Q: What does r2SCAN on HSE06 geometries give for C on the O site neighboring Mg on the Hf site in ordered Hf$_{0.5}$Zr$_{0.5}$O$_2$ in Pc (polar orthorhombic phase, Hf and Zr in alternate (001) planes, charge +1, spin 1/2, on the O site with 2 Hf and 1 Zr at a mean 2.11 Å, about C1 symmetry, nucleus: O with 1 C at 1.41 Å, 2 Zr at 2.17 to 2.34 Å and 1 Mg at 2.31 Å, 1.41 Å from the atom with the most spin) (remark: this charge is never the stable one; in a test radical the isotropic part was over 25% off the all-electron value)?
A: The isotropic ¹⁷O hyperfine coupling a is -19.9 MHz and the axial ¹⁷O hyperfine coupling b (A∥ = a + 2b) is -13.1 MHz.

Task: estimate the optB88-vdW//rev-vdW-DF2 result for the reaction MoO2* → MoO* + O* on Mo(110) precovered with 7.1 C per nm² (1.12 nm² cell) (remark: this method puts whole depositions too far uphill; the surface itself rearranges; the layer rearranges into a higher form than its reference, and a lower one may exist; the layer rearranges into a lower form than its reference; the layer has a lower arrangement that the search missed; the search may have missed a lower arrangement of the layer; may include a further rebuilding of the surface).
Answer: reaction energy (each species adsorbed separately) -0.77 eV

Q: What does optB88-vdW//rev-vdW-DF2 give for the reaction Rh(hfac)(CO)2* + O* → Rh(hfac)(CO)* + CO2* on Rh(211) precovered with 5.6 O per nm² (1.78 nm² cell, hfac: hexafluoroacetylacetonate) (remark: the same calculation in rev-vdW-DF2 missed its lab check on clean surfaces' barriers; the layer rearranges into a higher form than its reference, and a lower one may exist; the barrier may be too high, as the path starts above the reactants' lowest state; the barrier may be too low, as DFT didn't follow the whole path)?
A: The activation barrier from the separately adsorbed reactants is 1.64 eV.

Q: What does optB86b-vdW on r2SCAN geometries give for vacancy-assisted La migration in Zr (zirconium) in P6$_3$/mmc (replacing zirconium, with a zirconium-site vacancy as its partner) (remark: not checked against measurements)?
A: The migration barrier (in all three dimensions) is 0.79 eV, the top of the highest hop in which the guest moves (above the lowest guest-vacancy pair) is 0.81 eV and the solute-vacancy binding energy (positive if they attract) is 0.44 eV.